DFT results

Ba2IrO6 in P63mc; BLYP; DOS within ~0.4 eV of E$_{F}$ 0.617 states/eV per atom
GeSi13C2 in Cm, neutral Si vacancy (site 4 of 10), 32-atom cell; HISS (remark: doubtful: a label or description may not fit the structure that was computed); DOS within ~0.4 eV of E$_{F}$ 0.081 states/eV per atom
Fe9Co2Pt in P4/mmm, neutral Pt-on-Fe antisite (next to 4 Co and 10 Fe), 24-atom cell; PBEsol; DOS within ~0.4 eV of E$_{F}$ 0.831 states/eV per atom; spin polarization around the Fermi energy -30.08 %; total spin magnetic moment of the cell 52.74 Bohr magnetons; maximum spin magnetic moment on a single atom 2.740 Bohr magnetons
Rh$_{2}$MgSi in No. 123, $\mathrm{Zn_{Mg}}$ center, 1 in 8; r2SCAN; DOS within ~0.4 eV of E$_{F}$ 0.327 states/eV per atom
Al$_{5}$Ru$_{6}$P in No. 12, $\mathrm{Zn_{Al}}$ center (site 2 of 3), 1 in 10; PBEsol; DOS within ~0.4 eV of E$_{F}$ 0.632 states/eV per atom
InSb$_{2}$Te$_{4}$, neutral $\mathrm{Te_{In}}$ center in a sheet, 28-atom cell; PBEsol; DOS within ~0.4 eV of E$_{F}$ 0.422 states/eV per atom
monoclinic cobalt monogermanide; LDA; DOS within ~0.4 eV of E$_{F}$ 0.685 states/eV per atom
Zn$_{2}$AlBa$_{12}$ in No. 87; PBEsol; DOS within ~0.4 eV of E$_{F}$ 1.176 states/eV per atom; G$_{H}$ 8.07 GPa; polycrystalline Young's modulus (Hill) 19.77 GPa; elastic modulus C$_{11}$ 17.97 GPa; elastic modulus C$_{12}$ 9.52 GPa; elastic modulus C$_{13}$ 6.19 GPa
trinickel silicide in No. 221, $\mathrm{Mo_{Si}}$ center, 1 in 8; r2SCAN; DOS within ~0.4 eV of E$_{F}$ 0.584 states/eV per atom
M-type hexaferrite SrFe$_{12}$O$_{19}$, neutral $\mathrm{V_{Fe}}$ center (site 1 of 5), 64-atom cell; r2SCAN+rVV10; DOS within ~0.4 eV of E$_{F}$ 0.309 states/eV per atom; spin polarization around the Fermi energy 43.78 %; total spin magnetic moment of the cell 112 Bohr magnetons; maximum spin magnetic moment on a single atom 4.109 Bohr magnetons
GaTi$_{4}$GeN$_{2}$ in No. 187, $\mathrm{Pb_{Ga}}$ center, 1 in 4; r2SCAN+rVV10+SOC; DOS within ~0.4 eV of E$_{F}$ 0.499 states/eV per atom
Pd14AuBi in P4/mmm, neutral Bi-on-Pd antisite (site 5 of 5), 32-atom cell; N12; DOS within ~0.4 eV of E$_{F}$ 1.194 states/eV per atom